Formula	Case	Method	Remark	Result
HF-dosed β-Si<sub>3</sub>N<sub>4</sub>(0001) with 6.0 nm⁻² NH<sub>2</sub> and 6.0 nm⁻² NH, at HF coverage 5.3 nm⁻²	simulation cell with a 1.50 nm² cross-section parallel to the surface	r²SCAN+rVV10	-	mean Bader charge of added H bonded to 1 N 0.48 e; mean bonded H-N interatomic distance, added H attached to 1 N 1.045 Å
F-covered Ir(100) at a coverage of 20.4 F atoms/nm², starting from the clean surface	simulation cell with a 1.18 nm² cross-section parallel to the surface	r²SCAN+rVV10	a rebuilt layer, which a real surface needn't reach	mean Bader charge of added F bonded to 2 Ir -0.55 e; mean bonded F-Ir interatomic distance, added F attached to 2 Ir 2.069 Å
initially bare Pd(111), after adsorbing 15.3 Cl per nm²	0.79 nm² cell	r²SCAN+rVV10	a rebuilt layer, which a real surface needn't reach; its electronic state is in doubt; r2SCAN+rVV10's magnetism here may be an artefact	mean q<sub>Bader</sub> of added Cl (bound to 2 Pd, at least one of them > 0.6 Å above the Cl) -0.40 e; average distance between added Cl and its bonded Pd neighbors (2 in all, at least one more than 0.6 Å above it) 2.363 Å
AlN(10-10), with one OH on each top Al and one H on each top N, after adsorbing 8.6 HCl per nm²	0.93 nm² cell	r²SCAN+rVV10	a rebuilt layer, which a real surface needn't reach; the starting surface has a lower form	mean Bader charge of added H bonded to 1 N 0.48 e; mean bonded H-N interatomic distance, added H attached to 1 N 1.035 Å
F-covered Au(100) at a coverage of 23.8 F atoms/nm², starting from the clean surface	simulation cell with a 1.34 nm² cross-section parallel to the surface	r²SCAN+rVV10	a rebuilt layer, which a real surface needn't reach	mean q<sub>Bader</sub> of added F (bound to 2 Au, at least one of them > 0.6 Å above the F) -0.59 e; average distance between added F and its bonded Au neighbors (2 in all, at least one more than 0.6 Å above it) 2.148 Å
surface obtained from bare rutile GeO<sub>2</sub>(110) by removing 5.6 O per nm² and incorporating 2 F for every O lost	simulation cell with a 1.07 nm² cross-section parallel to the surface	r²SCAN+rVV10	sensitive to the slab's thickness	mean Bader charge of added F bonded to 2 Ge -0.71 e; mean bonded F-Ge interatomic distance, added F attached to 2 Ge 1.913 Å